Simulation summary

Within r2SCAN+D3(BJ), the cadmium magnesium zinc telluride CdMgZn2Te4 in I-4, tetragonal is found to have an atomic volume of 30.8 Å3/atom.
Within DFT (PBEsol), NiAu4Cd in P4/mmm (remark: without LO-TO splitting) is found to have an ω_max(Γ) of 211 cm^-1.
Pd4Ni in Fmmm was studied in DFT (PBEsol), where its electronic density of states near the Fermi level (within about 0.4 eV) equals 1.548 states/eV per atom, its spin polarization P close to the Fermi level equals -30.22 % and its largest on-site spin moment equals 0.921 μ_B.
Within DFT (r2SCAN), PtPdIn in C2/m (+5.4% shear strain between [010] and [001]) is found to have a lowest Γ-point phonon frequency excluding acoustic modes (imaginary reported as negative) of 67.91 cm^-1.